Q: What does r²SCAN+rVV10 give for Mo(CO)6 adsorbed on a full inhibitor layer of isopropanol (bound by iPrOH + OH* → C3H7O* + H2O; 3.6 per nm²) on amorphous Al2O3 with 7.2 OH per nm² (1.11 nm² cell) (remark: one patch of a glass that a learned potential made; the slab has a lower form)?
A: The minimum interatomic distance between O of the adsorbed molecule and Al of the substrate surface is 3.13 Å, the vertical distance of the precursor's Mo above the undisturbed layer's highest heavy atom is 2.3 Å and the Q_Bader(adsorbate) is -0.03 e.